Calculated properties

Within r2SCAN with HSE06 band edges, interstitial Pd in MgAl2O4 spinel (Fd-3m) (in the growth that favours it most, with chemical potentials relative to the elements of 0 eV for Pd) (remark: a lower state may be missing; not checked against measurements) is found to have a formation energy at the VBM for charge state +2 of 0.58 eV, a formation energy at the VBM for charge state +1 of 3.62 eV, a formation energy at the VBM for charge state 0 of 7.64 eV, a formation energy at the VBM for charge state -1 of 14.39 eV, a formation energy at the VBM for charge state -2 of 20.48 eV and a defect formation energy at mid-gap of 7.21 eV. The nearest metal to an H on metal at interstitial H (charge -1) in amorphous indium-gallium oxide (3:1 In:Ga) was studied in LAK on r2SCAN geometries (remark: such values missed their lab check; a learned potential made the glass; some sites include a lasting rearrangement of the glass; most sites probably have a lower form), where its average magnitude of C_Q(⁷¹Ga) over 8 such Ga sites equals 20.1 MHz, its ⁷¹Ga nuclear quadrupole coupling constant C_Q (smallest absolute value, 8 sites with Ga in that position) equals 10.7 MHz, its magnitude of the strongest ⁷¹Ga NMR quadrupolar coupling C_Q among 8 such Ga sites equals 30.0 MHz, its 1σ site-to-site scatter of the unsigned ⁷¹Ga quadrupole coupling C_Q (e²qQ/h) for 8 sites where the atom in question is Ga equals 6.4 MHz, its mean absolute ⁷¹Ga quadrupolar coupling constant C_Q for the 4 GaO_3H_1 sites equals 22.9 MHz and its mean absolute ⁷¹Ga quadrupolar coupling constant C_Q for the 4 GaO_4H_1 sites equals 17.3 MHz. Ti_Hf-N_i in monoclinic HfO2 (P21/c) (net spin 0 μB at charge +1 and 1 μB at charge 0, in a metastable form at charge 0) was studied in HISS (remark: one charge is never the lowest (negative U); such barriers missed their lab check, and real ones can be far lower), where its height of the crossing point above the initial-state minimum in the configuration coordinate diagram, electron capture at q = +1 equals 0.74 eV and its Marcus barrier for electron capture in charge state +1 equals 0.74 eV. Ir_i diffusion in cubic NbC (Fm-3m) was studied in r²SCAN (remark: not checked against measurements), where its 3D migration barrier equals 1.75 eV, its transition-state solution energy of Ir, highest saddle, vs. elemental bulk Ir equals 9.67 eV, its relative energy of the true interstitial configuration, referenced to the most stable configuration with the atom on a host site equals 0.16 eV and its diffusion barrier between interstitial sites, excluding paths that rest on a host atom's site equals 1.59 eV. Within RPBE//r2SCAN+rVV10, the etch step *ZnF2 + *O + HF(g) + HF(g) → *ZnF2-F + *O-H + HF(g), where F is shared with Zn and Zn (HF splitting its H-F bond over ZnF2 and O, with a second HF as the proton's relay) on fluorinated wurtzite ZnO(0001) with 5.6 bridging F per nm² (1.08 nm² cell) (remark: not checked against measurements; other bonds change too; the polar slab has an unscreened field; the product isn't quite the equation's) is found to have a reaction energy from separated reactants to separated products of -0.19 eV, a ΔE_rxn from isolated reactants to adsorbed products (before desorption) of -0.60 eV and a desorption energy of the gas-phase product of 0.40 eV. The band of the Ge-H stretch of GeH bonded to three Ge (one mode per cell) at the reacting site before the step S-H* + MoO2Cl2 → S-MoO2Cl* + HCl on (2×1)-reconstructed Ge(100) surface with each dimer capped by one SH and one H and all SH on the same side of the row (1.3 nm² cell) was studied in GGA-PBEsol (remark: not checked against measurements; rough, from few k-points), where its infrared band strength per cell, summed over the two in-plane axes equals 73 km/mol. Si-doped rutile GeO2 (P42/mnm) with 6.25% of the Ge sites substituted (2.2×10²¹ cm⁻³) (periodic array of neutral dopants, at the undoped r2SCAN lattice, no spin-orbit coupling) was studied in LAK on r2SCAN geometries (remark: not checked against measurements), where its calculated band gap E_g of the undoped host equals 2.866 eV and its calculated lowest unoccupied minus highest occupied band energy in the doped supercell over the k-point set equals 2.860 eV. the reaction Ru(acac)3* → Ru(CH3C(O)CC(CH3)O)(acac)2* + H* on Al-terminated RuAl(100) precovered with 11.2 H per nm² (1.61 nm² cell, acac: acetylacetonate) was studied in r2SCAN+rVV10//rev-vdW-DF2 (remark: the same calculation in rev-vdW-DF2 missed its lab check on clean surfaces' barriers; the barrier may be far too high, as the path may not begin at the reactant's lowest pose), where its E_a from the adsorbed reactant equals 2.37 eV. A Ga atom (bonded to 4 O; 3.78 Å from the defect) at interstitial H (charge +1; as a hydroxyl; nearest metals Ga at 2.4 Å, Ga at 2.4 Å, Zn at 2.6 Å, Zn at 2.7 Å and In at 2.8 Å) in amorphous indium gallium zinc oxide with an atomic ratio of In:Ga:Zn = 1:2:1 was studied in HSE06 on r2SCAN geometries (remark: such values missed their lab check; a learned potential made the glass), where its C_Q(⁷¹Ga) equals 12.5 MHz. Within r2SCAN+rVV10, the ligand transfer F* + HI → I* + HF, which hands I to the added Zr atom (originally bonded to 6 F) on β-ZrF4(100) with one extra ZrF4 unit (1.54 nm² cell) is found to have a Bader charge on the reacting Zr atom in the transition state of 2.81 e, a Bader charge on the reacting F atom in the transition state of -0.69 e, a Bader charge on the reacting H atom in the transition state of 0.35 e and a Bader charge on the reacting I atom in the transition state of -0.28 e. An O atom (bonded to 2 Ga; to 3 Ga without the defect; 1.80 Å from the defect) at interstitial H (charge +1; as a hydroxyl; nearest metals Ga at 2.4 Å, Ga at 2.4 Å, Ga at 2.4 Å, Ga at 2.5 Å and Ga at 2.9 Å) in amorphous Ga-Zn oxide (Ga:Zn = 5:1) was studied in r²SCAN (remark: such values missed their lab check; a learned potential made the glass; the sign means little, as η is near 1), where its nuclear quadrupole coupling constant C_Q of ¹⁷O equals -3.84 MHz and its quadrupole asymmetry parameter η equals 0.98. the gas-phase ion-pair formation e⁻ + Ti(NMe2)3(OSiH3) → Ti(NMe2)3⁺ + SiH3O⁻ + e⁻ was studied in r2SCAN-D4//ωB97X-D3(BJ) (remark: not checked against measurements), where its 0 K thermochemical limit for the reaction equals 7.69 eV. The etch step (*Si)2(*SiH)SiH + F2(g) → (*Si)(*SiH)SiHF + *SiF (F2 breaking the Si-Si back bond; doped with As; As in place of a subsurface Si, two bonds from the site) on H-Si(100) surface (2×1, 1 H on each dimer atom) (1.18 nm² cell) was studied in r2SCAN+rVV10 (remark: for very heavy doping, and the dopant's effect is uncertain by about 0.1 eV), where its Δμ_⊥ per cell (outward positive, post-step minus pre-step surface, any gas product gone) equals -0.15 e Å. A C atom (in C2H5Zn; bonded to 2 H, C and Zn) of the adsorbed product of the step ZnEt2 → ZnEt* + Et* on Cu(110) (clean surface) (coverage 0.93 per nm²) was studied in r2SCAN ΔSCF on r2SCAN+rVV10 geometries (remark: not checked against measurements; the product may have lower forms), where its core-level C 1s binding-energy shift (relative to C bonded to 2 H, C and Zn in gaseous ZnEt2, after adding the adsorbate-free surface's work function) equals -2.02 eV, its initial-state part of the C 1s shift (relative to C bonded to 2 H, C and Zn in gaseous ZnEt2, after adding the adsorbate-free surface's work function) equals 0.37 eV and its final-state (screening) part of the C 1s shift (relative to C bonded to 2 H, C and Zn in gaseous ZnEt2, after adding the adsorbate-free surface's work function) equals -2.39 eV. Within r²SCAN, an O atom (bonded to 4 In; 2.57 Å from the defect) at an O vacancy holding two H (charge +2; as one H on metal and a hydroxyl; the missing O was bonded to 2 Ga and 1 Zn; nearest metals Ga at 1.8 Å, Zn at 1.9 Å, Ga at 2.8 Å, Ga at 3.2 Å and In at 3.5 Å) in amorphous indium gallium zinc oxide with an atomic ratio of In:Ga:Zn = 10:1:1 (remark: such values missed their lab check; a learned potential made the glass) is found to have a nuclear quadrupole coupling constant C_Q of ¹⁷O of 3.07 MHz and a quadrupole asymmetry parameter η of 0.47. Nb_W-O_Se in 2H-WSe2 (2H polytype, at the measured lattice, charge -1, Cs symmetry, local vibrational mode: the 3rd highest of 5) was studied in r²SCAN, where its harmonic ¹⁶O → ¹⁸O isotope shift for the defect O atom equals -25.0 1/cm. A Si dangling bond (backed by three Si, a model of the Pb1 centre) with added CH3 near the interface of (001) silicon with a Si4O5N2 overlayer (1.1 Å into the Si from interface 2) was studied in HISS (remark: one site in one model; the site was built around H, so may be tight; a lower structure may be missing; its depth differs with its charge; not checked against measurements), where its energy released on binding a free CH3 radical (positive if bound), charge 0 throughout equals 1.70 eV, its E_b (positive = bound) vs. free CH3 radical, E_F = E_VBM of Si equals 1.48 eV, its CH3-radical binding energy, positive if bound, Fermi level at the gap center of Si equals 1.70 eV and its E_b relative to an isolated CH3 radical (positive if bound), E_F at the conduction-band minimum of Si equals 1.70 eV. the aqueous oxidation of the Si-H bond of Si(SiH3)(CH3)(OH)-H (a cluster model of silicon with carbon) by peracetic acid (3 further explicit waters, etchant at 1 mol/L, multistep oxidation) was studied in ωB97M-V/SMD//B3LYP-D4 (remark: this method missed its lab check), where its G(first intermediate, adduct) − G(separated reactants) at 25 °C equals 84.7 kJ mol⁻¹, its relative free energy at 25 °C of the adduct formed as the second intermediate, with the sum of the isolated reactants set to zero equals 40.9 kJ mol⁻¹ and its Gibbs energy of the third transition state relative to the separated reactants (H-O forms, Si-H breaks, O-O breaks and H transfer, 25 °C) equals 108.8 kJ/mol. The band of the symmetric N-H stretch of weakly hydrogen-bonded NH2 bonded to Si (one mode per cell) at the reacting site after the step Ru(chd)(CO)3 → Ru(chd)(CO)2* + CO (chd = 1,3-cyclohexadiene) on (0001) surface of β-Si3N4 bearing 6.0 NH2 and 6.0 NH per square nanometer (1.5 nm² cell) was studied in GGA-PBEsol (remark: such values missed their lab check in r2SCAN+rVV10; the product may have lower forms), where its harmonic normal-mode frequency equals 3395 1/cm. Within HSE, Zn_Ga-H_i in zincblende GaAs (in its lowest form at each charge) is found to have an Ω_rel at q = 0 of 10.5 Å3, a rate of change of formation energy with (001) in-plane biaxial tensile strain at charge 0 of -54 meV/%, a lowest slope of formation energy vs. tensile strain among defect orientations, uniaxial stress along [110], charge 0 of -33 meV/% and a maximum ∂E_form/∂ε over orientations, uniaxial tension along [110] with lateral relaxation, charge state 0 of -20 meV/%. Within r2SCAN+rVV10 with HSE06 band edges, a Li_Mo center in 2H-MoTe2 (with the pure elements as reservoirs) (remark: not checked against measurements) is found to have a defect formation energy at mid-gap of 2.29 eV and a stable charge state q at midgap E_F of -1 e. Within r2SCAN ΔSCF, a Pb_Ga center in β-Ga2O3 (C2/m) (charge -1, on the Ga site with 6 O at 1.94 to 2.07 Å, atom: Ga with 6 O at 1.90 to 2.05 Å, 3.1 Å from the defect) (remark: such values missed their lab check, which had only other elements) is found to have a Ga 2p BE shift referenced to the same crystallographic site in the pristine host of -0.48 eV, a Ga 2p core-level binding energy shift relative to the average over Ga sites in the perfect crystal of -0.52 eV, a Ga 2p BE shift due to initial-state effects, relative to the same lattice site in the pristine bulk of -0.44 eV and a core-hole screening component of the gallium 2p XPS chemical shift vs. the same crystallographic site in the defect-free crystal of -0.04 eV. Within HSE06 on r2SCAN geometries, germanium-doped BAs (F-43m) with a dopant concentration of 5.7×10²⁰ atoms/cm³ (1.56% of the boron replaced) (periodic array of neutral dopants, at the undoped r2SCAN lattice, no spin-orbit coupling) (remark: not checked against measurements) is found to have a no. of mobile electrons per dopant atom of 1 and a calculated band gap E_g of the undoped host of 1.826 eV. W_In-Zn_Ga in monoclinic InGaZnO4 (P2/m) (Ga and Zn ordered in rows, charge 0, spin 1, on the In site with 6 O at a mean 2.19 Å, about Cs symmetry, nucleus: Zn with 4 O at 1.93 to 2.05 Å, 3.56 Å from the atom with the most spin, mean of 2 alike) was studied in r2SCAN on HSE06 geometries (remark: sensitive to the k-mesh), where its zinc-67 nuclear quadrupole coupling constant (NQCC) equals 11.2 MHz and its integrated spin magnetization in the atom's Voronoi volume equals 0.002 electrons. Within HSE, Zn on Si's site near the interface of pseudomorphic Si0.75Ge0.25 on Si(001) (2.0 Å into the Si0.75Ge0.25 from interface 1, at a site bonded to 4 Si) (remark: one site in one model) is found to have a net spin moment of the cell at charge 0 of 0.00 Bohr magnetons, a minimum bond length at the Zn atom (Zn–Si bond), charge state 0 of 2.362 angstrom and an intrinsic atomic orbital charge, Zn atom, q = 0 of 1.22 e. an additional C atom in a-TaC (in one cell, at the most stable site, with nearby atoms Ta 2.12, Ta 2.16, Ta 2.27, Ta 2.29, Ta 2.34 Å away) was studied in r²SCAN (remark: a learned potential made the glass), where its atoms-in-molecules (AIM) net charge on the C atom equals -1.74 e, its approximate partial volume of C equals 2.0 Å3 and its greatest distance moved by a host atom (one of the tantalum atoms) equals 0.20 angstrom. Within ωB97M-V/SMD//B3LYP-D4, the Zn-O bond-breaking reaction between H3PO4 and Zn(OH)(H2O)2-OSn(OH)3 in water (model cluster for oxides of In, Ga, Zn or Sn, including IGZO and ITO) (3 further explicit waters, etchant at 1 mol/L, a path on which the metal first binds the new group) (remark: this method missed its lab check; the change with temperature is unreliable; the metal has fewer neighbors than in many solids, so may react far more easily than its film; the metal may hold too few waters; ωB97M-V's barriers on metals are below measured ones; forms with a further bridge, which can be much lower, were left out) is found to have a Gibbs free energy of activation ΔG‡ at 80 °C for the greatest climb from the reactants or any previously reached minimum of 16.5 kJ mol⁻¹. Within rev-vdW-DF2, RuOF4* on CH3-precovered Ru(0001), 5.9 CH3 nm⁻² (1.02 nm² cell) is found to have a minimum Ru-Ru bond length between adsorbate and surface of 2.50 angstrom, a shortest interfacial F–Ru bond, adsorbate F to surface Ru of 2.13 angstrom, a shortest interfacial O–Ru bond, adsorbate O to surface Ru of 1.98 angstrom, a maximum Ru-F bond length within the adsorbate of 2.08 angstrom and a ruthenium–oxygen bond length in the adsorbate of 2.00 angstrom. The reaction Hf* + 4 F* + 2 C2H6(g) → Hf vacancy + HfF2(C2H5)2(g) + 2 HF(g) at a top Hf atom (originally bonded to 6 F) on amorphous HfOF2 (1.39 nm² cell) was studied in RPBE//r2SCAN+rVV10 (remark: r2SCAN+rVV10 missed its lab check on which materials etch; one site of one small amorphous model), where its overall energy of reaction per atom etched equals 5.59 eV. W_Hf-V_Zr in ordered Hf0.5Zr0.5O2 (Pc) (polar orthorhombic phase, Hf and Zr in alternate (001) planes, charge -3, spin 1/2, about C1 symmetry, nucleus: O with 1 W at 2.09 Å, 2 Zr at 2.14 to 2.38 Å and 1 Hf at 2.23 Å, 2.09 Å from the atom with the most spin) was studied in PBEsol on HSE06 geometries, where its isotropic hyperfine parameter a for ¹⁷O equals 1.36 MHz, its ¹⁷O anisotropic hfi parameter (A∥ − a)/2 equals -4.89 MHz, its ¹⁷O nuclear quadrupole coupling e²Qq/h equals -1.53 MHz and its integrated spin magnetization in the atom's Voronoi volume equals 0.046 electrons. An O atom (bonded to 3 Hf at 2.08 to 2.27 Å; 2.4 Å from the defect's centre; 4.4 Å into the amorphous HfO2 from the interface) at an O vacancy (charge +2; 5.1 Å into the amorphous HfO2 from the interface) in a stack of a-HfO2/a-Al2O3 stack was studied in HSE (remark: one small model of the interface; includes a wider rearrangement of the stack), where its q_IAO(O) in the ground state equals -0.81 e. Within DD-PBE0 on HSE06 geometries, Hf_Zr-Ta_Zr in baddeleyite (ZrO2) (charge 0, spin 1/2, about C1 symmetry, nucleus: O with 1 Ta at 2.01 Å and 2 Zr at 2.10 to 2.16 Å, 2.01 Å from the atom with the most spin) is found to have an isotropic hyperfine parameter a for ¹⁷O of 4.28 MHz, a ¹⁷O anisotropic hfi parameter (A∥ − a)/2 of -2.60 MHz, a ¹⁷O nuclear quadrupole coupling e²Qq/h of -1.48 MHz and an integrated spin magnetization in the atom's Voronoi volume of 0.026 electrons.